Calculations on v_O in alpha-aluminum(III) oxide (space group #167) (charge -1, spin 1/2, about C1 symmetry, nucleus: Al with 3 O at 1.92 to 2.03 Å, 2.68 Å from the atom with the most spin) with PBEsol on HSE06 geometries (remark: this charge is never the stable one; the isotropic part lacks core polarization) yield an isotropic ²⁷Al hyperfine coupling a of 5.16 MHz and an axial ²⁷Al hyperfine coupling b (A∥ = a + 2b) of 25.2 MHz.
With r2SCAN on HSE06 geometries, we obtain for a vacancy of N in wurtzite AlN (space group P63mc) (charge -2, spin 1/2, about Cs symmetry, nucleus: Al with 3 N at 2.02 to 2.04 Å, with the most spin) (remark: the isotropic part lacks core polarization) an isotropic ²⁷Al hyperfine coupling a of -12.2 MHz and an axial ²⁷Al hyperfine coupling b (A∥ = a + 2b) of -20.4 MHz.